{"formula": "In6SrBa", "sg": "Fm-3m, #225", "xc": "PET-MAD-S 1.6 (machine-learned potential)", "remark": "without LO-TO splitting", "top zone-centre optical mode [1/cm]": 137}
{"formula": "AlYSc2O6", "sg": "P-6m2, #187", "xc": "PBEsol", "remark": "without LO-TO splitting", "top zone-centre optical mode [1/cm]": 810}
{"formula": "Cu2CoAl", "sg": "P3m1", "xc": "PET-OMat-S (machine-learned potential)", "remark": "without LO-TO splitting", "top zone-centre optical mode [1/cm]": 334}
{"formula": "TaSe2", "case": "2D slab, -1% in-plane biaxial strain", "xc": "PBEsol", "remark": "without LO-TO splitting", "top zone-centre optical mode [1/cm]": 266}